First-principles data

compound  symmetry  case  method  remark  result
B4 ZnO  -  defect pair of Li at the Zn position and Cu at the Zn position (Li$_\text{Zn}$–Cu$_\text{Zn}$), charge -1, spin 1/2, about Cs symmetry, nucleus: Cu with 4 O at 1.86 to 2.02 Å, part of the defect and with the most spin  DD-PBE0 on HSE06 geometries  not checked against measurements  C$_Q$(⁶³Cu) -139 MHz
diamond-cubic Ge  Fd-3m, cubic  Cu substitutional (Cu$_\text{Ge}$), at the measured lattice, charge 0, spin 1/2, about Cs symmetry, nucleus: Cu with 4 Ge at 2.30 to 2.38 Å, part of the defect and with the most spin  DFT-HSE06  not checked against measurements; probably depends on the cell's size; sensitive to the k-mesh; rough, as it's sensitive to the k-mesh  C$_Q$(⁶³Cu) 42.7 MHz; quadrupole asymmetry parameter 0.71
baddeleyite-type HfO$_2$  -  defect pair of a Cu interstitial and In at the Hf position (Cu$_\text{i}$–In$_\text{Hf}$), charge +1, spin 1/2, about C1 symmetry, nucleus: Cu with 4 O at 1.90 to 1.93 Å, 1 In at 2.51 Å and 1 Hf at 2.58 Å, part of the defect and with the most spin  r2SCAN on HSE06 geometries  not checked against measurements  C$_Q$(⁶³Cu) 9.93 MHz
alpha-Al$_2$O$_3$  -  defect pair of a Cu interstitial and Ga at the Al position (Cu$_\text{i}$–Ga$_\text{Al}$), charge +2, spin 1/2, about C1 symmetry, nucleus: Cu with 6 O at 1.90 to 2.04 Å and 2 Al at 2.24 to 2.25 Å, part of the defect and with the most spin  PBEsol on HSE06 geometries  not checked against measurements  C$_Q$(⁶³Cu) -94.5 MHz
α-quartz SiO$_2$  P3$_2$21, trigonal  defect pair of a Cu interstitial and Hf at the Si position (Cu$_\text{i}$–Hf$_\text{Si}$), charge 0, spin 1/2, about C1 symmetry, nucleus: Cu with 2 O at 2.14 to 2.17 Å and 1 Hf at 2.61 Å, part of the defect and with the most spin  DD-PBE0 on HSE06 geometries  not checked against measurements; this charge is never the stable one  C$_Q$(⁶³Cu) 23.8 MHz